KRbMg3GeP4 (space group P2) (-2.4% uniaxial strain along [001]) was studied in r2SCAN meta-GGA, where its E_strain equals 1.468 meV atom⁻¹ and its stress along the uniaxial loading direction (positive for tension) equals -0.800 GPa.
Within WC, Rb2AuH5 (rubidium gold hydride) (space group I4mm, #107) (under biaxial strain of +3.6% in the (001) plane) is found to have an E_strain of 3.959 meV atom⁻¹ and a mean biaxial stress (tension positive) of 0.902 GPa.
AlBN2 (space group R3m, #160) (+3% biaxial strain in (0001), no Poisson relaxation) was studied in GGA-PBEsol, where its E_strain equals 25.64 meV atom⁻¹ and its mean biaxial stress (tension positive) equals 15.89 GPa.
Within MACE-MPA-0 (machine-learned potential), Ag2ZnSiS4 (space group Pc) (+1.5% biaxial strain in the (010) plane) is found to have an E_strain of 2.558 meV atom⁻¹ and a mean biaxial stress (tension positive) of 1.275 GPa.
Within r2SCAN meta-GGA, Al2NP (space group Pmc21) (-3% uniaxial strain along [010]) is found to have an E_strain of 7.893 meV atom⁻¹ and a stress along the uniaxial loading direction (positive for tension) of -5.573 GPa.
ZnSnP2 (zinc tin phosphide) (space group P-4m2, #115) (under biaxial strain of -2% in the (001) plane) was studied in MS2, where its E_strain equals 6.813 meV atom⁻¹ and its mean biaxial stress (tension positive) equals -2.242 GPa.
Within MACE-MPA-0+D3(BJ) (machine-learned potential), CdI2-type VI2 (ε_[1-100] = -3%, uniaxial) is found to have an E_strain of 5.566 meV atom⁻¹ and a stress along the uniaxial loading direction (positive for tension) of -1.824 GPa.
Within GGA-PBEsol, half-Heusler CoTiSb (+2.4% biaxial strain in (001), no Poisson relaxation) is found to have an E_strain of 20.10 meV atom⁻¹ and a mean biaxial stress (tension positive) of 7.994 GPa.
ZnMg3SeTe3 (space group Cm, #8) (under biaxial strain of -1.5% in the (100) plane) was studied in r2SCAN meta-GGA, where its E_strain equals 3.479 meV atom⁻¹ and its mean biaxial stress (tension positive) equals -1.238 GPa.
Within DFT-LDA, YN (yttrium nitride) (space group P6_3/mmc, #194) (sheared by +3% between the [1-100] and [11-20] axes) is found to have an E_strain of 0.836 meV atom⁻¹ and a shear stress σs of 0.542 GPa.
Within PET-MAD-S 1.6+D3(BJ) (machine-learned potential), LaFBr2 (space group P6_3/mmc, #194) (ε_[11-20] = -0.75%, uniaxial) is found to have an E_strain of 0.389 meV atom⁻¹ and a stress along the uniaxial loading direction (positive for tension) of -0.609 GPa.
Ga6P2AsSb3 (space group P3m1, #156) (ε_[0001] = +2.4%, uniaxial) was studied in GAM, where its E_strain equals 4.788 meV atom⁻¹ and its stress along the uniaxial loading direction (positive for tension) equals 2.437 GPa.
Within GGA-PBEsol, BaZnO2 (space group Cmcm) (-1% biaxial strain in the (010) plane) is found to have an E_strain of 1.665 meV atom⁻¹ and a mean biaxial stress (tension positive) of -1.784 GPa.
Within r2SCAN meta-GGA, Sr2ZrTiO6 (space group C2/m) (+1.6% biaxial strain in the (001) plane, other dimensions held) is found to have an E_strain of 7.918 meV atom⁻¹ and a mean biaxial stress (tension positive) of 5.934 GPa.
cubic YbCsCl3 (under uniaxial strain of +2.4% in the [110] direction, other dimensions fixed) was studied in GGA-PBEsol, where its E_strain equals 2.468 meV atom⁻¹.
Within SevenNet-0 (machine-learned potential), BaIrGe (barium iridium germanide) (space group P4/nmm, #129) (under biaxial strain of +3% in the (001) plane) (remark: doubtful: it relaxed to a cell whose proportions differ from the given one's by over 8%) is found to have an E_strain of 6.117 meV atom⁻¹ and a mean biaxial stress (tension positive) of 1.213 GPa.